Computed values

According to DFT (r2SCAN), the (0 0 1) surface plane of tetragonal Au5Sn4 (space group I4/m) (4.1-Å-thick slab) has a work function Φ of 4.3 eV.
At the r2SCAN+rVV10 level, the (0 0 1) surface plane of orthorhombic YScIr (space group Pnma) (12.8-Å-thick slab) shows a work function Φ of 3.1 eV.
At the rev-vdW-DF2 level, the (101) surface of Nb5WMo4 (space group P4/mmm) (9.4 Å film) (remark: doubtful: the cells may differ in a second way, such as a distortion that only some of them made, so their differences needn't come from the stated change) shows a work function Φ of 4.1 eV.
At the hybrid DFT (HSE06) level, the (110) surface of In3Ga2Te5 (space group I4/mmm) (6.1 Å film) shows a work function Φ of 4.5 eV.
According to hybrid DFT (HSE06), the (0 1 0) surface plane of orthorhombic Au2Ag6Sb (space group Immm) (17.4-Å-thick slab) has a work function Φ of 4.0 eV.
At the hybrid DFT (HSE06) level, the (1 0 1) surface plane of tetragonal Sc8InS4 (space group I4/m) (3.4-Å-thick slab) shows a work function Φ of 3.0 eV.
According to hybrid DFT (HSE06), the (110) surface of Y3ScAl4 (space group P4/mmm) (9.9 Å film) has a work function Φ of 3.2 eV.
According to mBEEF, a (010) film of TaPt2Si3 (about 9 Å thick (on the ordered crystal's own axes), with V for the outermost Ta) has a work function Φ of 4.3 eV.
According to vdW-DF-cx, the (1 0 0) surface plane of D022 VPt3 (space group I4/mmm) (3.8-Å-thick slab) has a work function Φ of 5.3 eV.
According to DFT (r2SCAN), a film with its surfaces parallel to the (001) planes of ordered LaP0.8As0.2 (around 11 Å thick, {110} surface in the parent cubic setting, substitutional Ce on the outermost La sites) has a work function Φ of 3.4 eV.
At the DFT (LDA) level, the (10-10) surface of NiPo (space group P63/mmc) (14.4 Å film) shows a work function Φ of 4.6 eV.
At the BEEF-vdW level, the (0 0 1) surface plane of orthorhombic Pd2B (space group Pnnm) (6.2-Å-thick slab) shows a work function Φ of 5.1 eV.
According to HISS, the (0 0 1) surface plane of orthorhombic Ta3WRu2 (space group Imma) (20.1-Å-thick slab) has a work function Φ of 5.0 eV.
According to r2SCAN+D4, the (0 1 0) surface plane of monoclinic Sr5AgO6 (space group C2/m) (15.8-Å-thick slab) has a work function Φ of 1.9 eV.
According to optB88-vdW, the (101) surface of BaScAs (space group P4/nmm) (15.9 Å film) has a work function Φ of 2.5 eV.
At the DFT-PBEsol level, the (1 0 1) surface plane of tetragonal W4Rh5Zn (space group P4/mmm) (8.2-Å-thick slab) shows a work function Φ of 4.4 eV.